{"formula": "In3AsS3", "sg": "Cm", "xc": "PET-OMat-S (machine-learned potential)", "remark": "without LO-TO splitting", "ω_max(Γ) [1/cm]": 323}
{"formula": "Fe5As", "sg": "Cmmm", "xc": "PET-OMat-S (machine-learned potential)", "remark": "without LO-TO splitting", "ω_max(Γ) [1/cm]": 296}
{"formula": "TiPt2Ga", "sg": "P6_3/mmc", "xc": "PBEsol", "remark": "without LO-TO splitting", "ω_max(Γ) [1/cm]": 246}
{"formula": "Ba2Zn2O2SeTe", "sg": "P3m1", "xc": "PBEsol", "remark": "without LO-TO splitting", "ω_max(Γ) [1/cm]": 570}